Computed values

LaAl(PO4)2 (space group P-3) was studied in r2SCAN, where its highest phonon frequency ω_max equals 1218 cm⁻¹, its highest LO phonon frequency at Γ equals 1192 cm⁻¹, its phonon band centre equals 507 cm⁻¹, its Debye temperature from the first moment of the phonon density of states equals 973 K, its width of the widest forbidden frequency range between phonon bands equals 331 cm⁻¹ and its zero-point vibrational energy equals 94.4 meV per atom.

Within HSE06+SOC, ordered AlSb0.75As0.25 (space group P-43m, #215) is found to have a 600 K conductivity-to-relaxation-time ratio (undoped) of 2.2e-05 ×10¹⁸ per Ω m s and a 900 K conductivity-to-relaxation-time ratio (undoped) of 0.0024 ×10¹⁸ per Ω m s.

Within PBEsol+SOC, InSb2Te4 (space group R-3m, #166) is found to have a phonon energy ħω below which 50% of the resistivity ρ(77 K) arises of 9.1 meV.

Ba3PdAl10O20 (space group C2/m) was studied in r2SCAN, where its average vibrational frequency of the barium atoms equals 99 cm⁻¹, its average vibrational frequency of the palladium atoms equals 290 cm⁻¹, its average vibrational frequency of the aluminum atoms equals 465 cm⁻¹ and its average vibrational frequency of the oxygen atoms equals 485 cm⁻¹.